According to r2SCAN+rVV10, the reaction SiCl4(g) → SiCl3* + Cl* (dissociative adsorption; the two halves go to neighbouring atoms of two dimers in one row) at whichever two nearby dimer atoms give the lowest path (bare Ge and bare Ge) on clean Ge(001)-(2×1) (2.56 nm² cell) (remark: not checked against measurements) has an adsorption energy prior to reaction, negative for binding of -0.43 eV, a ΔE$_{rxn}$ from the separated reactants to the product of -1.53 eV and a best-site reaction energy, separated reactants to product (best of the sites found) of -1.74 eV.
At the r2SCAN+rVV10 level, the reaction OH* + MeOH → OMe* + H2O (surface group's replacement) on Y$_{2}$O$_{3}$(111) (bixbyite, hydroxylated, 3.1 bridging OH per nm²) (1.94 nm² cell) (remark: not checked against measurements) shows an adsorption energy prior to reaction (negative values indicate binding) of -1.15 eV.
At the RPBE//r2SCAN+rVV10 level, the reaction O-Ga(NMe2)2* + H2O → O-Ga(NMe2)(OH)* + HNMe2 (co-reactant's ligand exchange; following O-H* + Ga(NMe2)3 → O-Ga(NMe2)2* + HNMe2; the grafted Ga is bonded to two O of the surface) on bixbyite In$_{2}$O$_{3}$(111) ALD starting surface with 3.4 bridging hydroxyls (OH) per nm² (1.78 nm² cell) (remark: not checked against measurements) shows an adsorption energy prior to reaction, negative for binding of -0.59 eV, an E$_{rxn}$ (separated products vs. separated reactants) of -0.46 eV, an energy of reaction from isolated reactants to isolated products, at the best site identified of -0.46 eV, a reaction energy to the adsorbed product state, referenced to the separated reactants, before desorption of -0.19 eV and a ΔE$_{des}$ of the gaseous product of -0.28 eV.
At the ωB97M-V//r2SCAN+rVV10 level, the reaction O-SbCl2* + H2O → O-SbCl(OH)* + HCl (co-reactant's ligand exchange; following O-H* + SbCl3 → O-SbCl2* + HCl; the grafted Sb is bonded to one O of the surface) on hydroxylated (101) surface of α-cristobalite SiO$_{2}$, 4.9 OH nm⁻², all single silanols (1.63 nm² cell) (remark: not checked against measurements) shows an adsorption energy prior to reaction, negative for binding of -0.71 eV, an E$_{rxn}$ (separated products vs. separated reactants) of 0.44 eV, an energy of reaction from isolated reactants to isolated products, at the best site identified of 0.34 eV, a reaction energy to the adsorbed product state, referenced to the separated reactants, before desorption of 0.12 eV and a ΔE$_{des}$ of the gaseous product of 0.32 eV.